DFT results

compound & symmetry & system & theory & remark & result \\
\hline
PdCo3GeSi3 & R3 & - & HSE06 hybrid DFT & - & mean density of states in a window of roughly ±0.2 eV centred on E$_{F}$ 0.300 states/eV per atom \\
V2Au & C2/m & +1% biaxial strain in the (100) plane & GGA-PBEsol & - & mean density of states in a window of roughly ±0.2 eV centred on E$_{F}$ 0.991 states/eV per atom; strain energy 2.189 meV/atom; mean in-plane normal stress in the tension-positive convention 2.478 GPa \\
V4GaGeC2 & P-6m2 & - & GGA-PBEsol & - & mean density of states in a window of roughly ±0.2 eV centred on E$_{F}$ 0.542 states/eV per atom \\
Ca$_{2}$RuPtO$_{6}$ & C2/m & - & r2SCAN+rVV10 & - & mean density of states in a window of roughly ±0.2 eV centred on E$_{F}$ 0.117 states/eV per atom; spin polarisation in the vicinity of the Fermi level -99.47 %; largest on-site spin moment 1.523 μ_B \\
Mg3LiHg2 & P4/mmm & - & r2SCAN+D3(BJ) & - & mean density of states in a window of roughly ±0.2 eV centred on E$_{F}$ 0.239 states/eV per atom \\
Ca$_{2}$Ir$_{4}$InGe$_{3}$ & P$\bar{4}$m2 & - & r2SCAN meta-GGA & - & mean density of states in a window of roughly ±0.2 eV centred on E$_{F}$ 0.412 states/eV per atom \\
MoPt$_{4}$ & I4/m & (001) in-plane biaxial strain of +2.4%, no out-of-plane cell relaxation & GGA-PBEsol & - & mean density of states in a window of roughly ±0.2 eV centred on E$_{F}$ 0.964 states/eV per atom; strain energy 32.36 meV/atom; mean in-plane normal stress in the tension-positive convention 13.60 GPa \\
TiMnCoGa & F-43m & -0.8% biaxial strain in the (001) plane & mTASK & - & mean density of states in a window of roughly ±0.2 eV centred on E$_{F}$ 0.403 states/eV per atom; average band velocity magnitude at E$_{F}$ 3.384 10⁵ m/s; spin polarisation in the vicinity of the Fermi level -4.00 %; largest on-site spin moment 3.892 μ_B \\
Nb2GeSe2 & R-3m & -3.6% uniaxial strain along [1-100] & DFT-LDA & doubtful: the average over energy may be far from the value at the Fermi level itself, and can even change the other way & mean density of states in a window of roughly ±0.2 eV centred on E$_{F}$ 0.584 states/eV per atom \\
In$_{3}$Te$_{4}$ & R$\bar{3}$m & +4.5% shear deformation between [11$\bar{2}$0] and [0001] & BEEF-vdW & - & mean density of states in a window of roughly ±0.2 eV centred on E$_{F}$ 0.212 states/eV per atom \\
Ti3Sn & Pm-3m & +2.4% biaxial strain in the (110) plane & GGA-PBEsol & - & mean density of states in a window of roughly ±0.2 eV centred on E$_{F}$ 1.502 states/eV per atom; average band velocity magnitude at E$_{F}$ 1.822 10⁵ m/s; strain energy 14.80 meV/atom; mean in-plane normal stress in the tension-positive convention 5.433 GPa \\
Pb2CdSSe2 & I4mm & +0.8% biaxial strain in the (001) plane & GGA-PBEsol & - & mean density of states in a window of roughly ±0.2 eV centred on E$_{F}$ 0.080 states/eV per atom; strain energy 1.147 meV/atom; mean in-plane normal stress in the tension-positive convention 1.004 GPa \\